Computed values

MACE-MPA-0 (machine-learned potential) predicts that Ta$_{7}$WC$_{6}$Si$_{2}$ (#8) (under uniaxial strain of +1.6% in the [001] direction) has a strain energy E$_{s}$ of 2.304 meV/atom and a σ$_{uniaxial}$ (tensile > 0) of 3.638 GPa.
PET-OMat-S+D3(BJ) (machine-learned potential) predicts that WSTe (P-6m2) (+2% uniaxial strain along [1-100]) has a strain energy E$_{s}$ of 4.380 meV/atom and a σ$_{uniaxial}$ (tensile > 0) of 3.304 GPa.
PBEsol predicts that a sheet of WMoTe4 (-1.5% biaxial strain in its plane) has a strain energy E$_{s}$ of 7.346 meV/atom and a mean normal membrane stress (tension positive) of -2.095 N/m.
PBEsol predicts that a nanosheet of Sc$_{2}$PCl$_{2}$I (biaxial strain ε$_{∥}$ = +3%) has a strain energy E$_{s}$ of 7.852 meV/atom and a mean normal membrane stress (tension positive) of 2.087 N/m.
PBE+D3(BJ) gives SnGeSSe$_{3}$ (#156) (under uniaxial strain of +1% in the [1-100] direction) a strain energy E$_{s}$ of 0.689 meV/atom and a σ$_{uniaxial}$ (tensile > 0) of 0.997 GPa.
PET-OMat-S (machine-learned potential) gives ZnCdHg$_{2}$S$_{2}$Te$_{2}$ (#156) (ε$_{biax}$ = +1% in the (0001) plane) a strain energy E$_{s}$ of 1.362 meV/atom and a mean in-plane normal stress in the tension-positive convention of 0.729 GPa.
PET-OMAD-S (machine-learned potential) predicts that Ti$_{7}$NbN$_{8}$ (#12) (under uniaxial strain of -1% in the [100] direction) has a strain energy E$_{s}$ of 0.913 meV/atom and a σ$_{uniaxial}$ (tensile > 0) of -3.107 GPa.
PBEsol gives SiGe (#11) (ε$_{biax}$ = -1% in the (001) plane) a strain energy E$_{s}$ of 2.486 meV/atom and a mean in-plane normal stress in the tension-positive convention of -1.892 GPa.
PET-OMat-S+D3(BJ) (machine-learned potential) predicts that a nanosheet of Fe$_{2}$SSe (uniaxially strained by +3% along a shortest lattice vector, transverse dimensions unchanged) has a strain energy E$_{s}$ of 5.421 meV/atom and an in-plane uniaxial stress (+ tensile, − compressive) of 1.813 N/m.
PBE predicts that InGa$_{3}$Al$_{2}$N$_{6}$ (#8) (shear strain of +2.25% between the [100] and [010] directions) has a strain energy E$_{s}$ of 1.808 meV/atom and a τ of 2.147 GPa.
PBEsol gives NbTi3O8 (Pmm2) (+4.5% shear strain between [010] and [100]) a strain energy E$_{s}$ of 2.325 meV/atom and a τ of 0.953 GPa.
MACE-MPA-0 (machine-learned potential) gives NiCuAl$_{2}$ (#123) (ε$_{biax}$ = -1.5% in the (110) plane) a strain energy E$_{s}$ of 4.995 meV/atom and a mean in-plane normal stress in the tension-positive convention of -4.429 GPa.
EAM (force field) gives Ru ((0001) in-plane biaxial strain of +2.25%, no out-of-plane cell relaxation) a strain energy E$_{s}$ of 12.09 meV/atom and a mean in-plane normal stress in the tension-positive convention of 7.098 GPa.
r2SCAN gives a nanosheet of CdPSe$_{3}$ (biaxial strain ε$_{∥}$ = +4%) (remark: doubtful) a strain energy E$_{s}$ of 24.24 meV/atom and a mean normal membrane stress (tension positive) of 2.507 N/m.
PBE+SOC predicts that cubic BaSnO$_{3}$ (#221) (under uniaxial strain of -1% in the [001] direction) has a strain energy E$_{s}$ of 1.107 meV/atom and a σ$_{uniaxial}$ (tensile > 0) of -2.297 GPa.
LDA predicts that a nanosheet of Ti$_{4}$SeS$_{7}$ (uniaxial strain of -1.5% parallel to the shortest primitive vector) (remark: doubtful: the cells may differ in a second way, such as a distortion that only some of them made, so their differences needn't come from the stated change) has a strain energy E$_{s}$ of 1.879 meV/atom and an in-plane uniaxial stress (+ tensile, − compressive) of -1.382 N/m.
GFN1-xTB (tight binding) predicts that InGaPAs (#156) ((0001) in-plane biaxial strain of -2.4%, no out-of-plane cell relaxation) has a strain energy E$_{s}$ of 13.65 meV/atom and a mean in-plane normal stress in the tension-positive convention of -3.941 GPa.
PBE predicts that InAlPSb (Pmm2) (+2% biaxial strain in the (001) plane, other dimensions held) has a strain energy E$_{s}$ of 7.601 meV/atom and a mean in-plane normal stress in the tension-positive convention of 2.289 GPa.
MACE-MPA-0 (machine-learned potential) predicts that Ti$_{4}$Si$_{3}$Ge (#69) (uniaxial ε_[001] = +2.4%, ε$_{⊥}$ = 0) has a strain energy E$_{s}$ of 2.707 meV/atom and a σ$_{uniaxial}$ (tensile > 0) of 2.374 GPa.
PET-MAD-S 1.6 (machine-learned potential) gives NiAgCu2 (P21/m) (-1% biaxial strain in the (010) plane) a strain energy E$_{s}$ of 2.247 meV/atom and a mean in-plane normal stress in the tension-positive convention of -2.872 GPa.
PET-OMat-S (machine-learned potential) predicts that FePtNi$_{6}$ (#123) (shear strain of +1.2% between the [110] and [001] directions) has a strain energy E$_{s}$ of 0.617 meV/atom and a τ of 1.436 GPa.
PW91 gives Cd2ZnTe3 (I-4m2) (-2% biaxial strain in the (001) plane) a strain energy E$_{s}$ of 3.708 meV/atom and a mean in-plane normal stress in the tension-positive convention of -0.885 GPa.
MACE-MPA-0 (machine-learned potential) predicts that Mo$_{5}$B$_{6}$ (#65) (ε$_{biax}$ = +1.5% in the (001) plane) has a strain energy E$_{s}$ of 8.543 meV/atom and a mean in-plane normal stress in the tension-positive convention of 9.055 GPa.
SCAN predicts that NaCl-type SrO (under uniaxial strain of -1% in the [001] direction) has a strain energy E$_{s}$ of 0.966 meV/atom and a σ$_{uniaxial}$ (tensile > 0) of -1.765 GPa.
SevenNet-l3i5 (machine-learned potential) predicts that rock-salt SnS ((001) in-plane biaxial strain of +2%, no out-of-plane cell relaxation) has a strain energy E$_{s}$ of 8.684 meV/atom and a mean in-plane normal stress in the tension-positive convention of 2.641 GPa.
GFN1-xTB (tight binding) gives In$_{3}$P$_{2}$As (#9) (under uniaxial strain of -1% in the [001] direction) a strain energy E$_{s}$ of 0.490 meV/atom and a σ$_{uniaxial}$ (tensile > 0) of -0.595 GPa.
WC predicts that HfSi2O6 (C222) (-1.6% biaxial strain in the (100) plane) has a strain energy E$_{s}$ of 3.702 meV/atom and a mean in-plane normal stress in the tension-positive convention of -2.160 GPa.
SevenNet-0 (machine-learned potential) gives WMoN$_{2}$ (#156) (ε$_{biax}$ = +1.5% in the (11-20) plane) a strain energy E$_{s}$ of 7.174 meV/atom and a mean in-plane normal stress in the tension-positive convention of 6.490 GPa.
PET-OMat-S (machine-learned potential) gives 4H-SiC (#186) (ε$_{biax}$ = +4.5% in the (0001) plane) a strain energy E$_{s}$ of 67.98 meV/atom and a mean in-plane normal stress in the tension-positive convention of 20.84 GPa.
GFN1-xTB (tight binding) predicts that a sheet of WMoS4 (+1% biaxial strain in its plane) has a strain energy E$_{s}$ of 2.299 meV/atom and a mean normal membrane stress (tension positive) of 1.184 N/m.
optB88-vdW predicts that YAgO$_{2}$ (#194) (ε$_{biax}$ = +3.6% in the (0001) plane) has a strain energy E$_{s}$ of 23.09 meV/atom and a mean in-plane normal stress in the tension-positive convention of 5.910 GPa.
PBE predicts that Pb2FeNbO6 (P4/mmm) (-2.4% biaxial strain in the (001) plane) (remark: not the ground state; doubtful) has a strain energy E$_{s}$ of 13.26 meV/atom.